DFT results

Calculations on Cl substituting for Br in a sheet of ZrS2Br2 (25% Cl) with r2SCAN+D3(BJ) (remark: doubtful: the result may have an error that comes from the set-up or the analysis) yield an ionisation energy of 6.45 eV.
Experiment gives CdSe (phase not stated) an ionisation energy of 6.62 eV (single crystal, (110) face, 1x1 surface). Calculations on the (110) surface of sphalerite-type CdSe (thickness t = 10.8 Å) with r2SCAN yield an ionisation energy of 5.95 eV.